Simulation summary

According to r²SCAN, As1 Te3 Tl3 (#160) has a volume of 35.2 Å3/atom.
At the r²SCAN level, BaY2F8 (C2/m) shows an electronic contribution to the dielectric constant from r2SCAN of 2.44.
According to r²SCAN, intermetallic TiNb (#65) has a maximum on-site magnetic moment of 0.81 μ_B, a magnetisation μ0M of 0.37 T, an absolute DOS spin polarization at EF of 19 % and an energy by which FM order is favored over the best competing order of 7 meV per magnetic atom.
At the r2SCAN+U+rVV10 level, TiMoCl6 (titanium molybdenum chloride) (#5) shows a total magnetic moment per atom of 0.25 μ_B/atom.
According to GW (G0W0 from r2SCAN), KLiSe (P4/nmm) (start: r²SCAN) has a theoretical band gap of 4.54 eV.
According to an optimally tuned hybrid (PBE-based, with a spin-orbit correction), CsKH2 (cesium potassium hydride) (#166) has a theoretical optimally tuned hybrid-functional separation between the lowest direct gap and the fundamental gap of 0.08 eV.
According to r2SCAN+U, CoSnO3 (cobalt tin oxide) (#148) has a volume of 11.4 Å3/atom.
At the r²SCAN level, NaRuF4 (sodium ruthenium fluoride) (#43) shows a ΔHf of -2.24 eV per atom.
According to r²SCAN, intermetallic ScCoIn2 (#63) (NSP calculation) has an elastic shear modulus of 30 GPa and a tensile modulus of 80 GPa.
According to GGA-PBE, La2MgTiO6 (P21/c) has a theoretical smallest direct band-gap energy Eg,dir of 3.22 eV.
According to GGA-PBE, NaTa3N5 (sodium tantalum nitride) (#63) has a total magnetic moment per atom of 0.00 μ_B/atom.
At the r2SCAN+D4 level, As2 O3 (#43) shows a ΔHf of -1.26 eV per atom. Experiment gives As4O6 (monoclinic, P21/c) a formation enthalpy of -1309.6 kJ/mol, or -1.3573 eV/atom (298 K).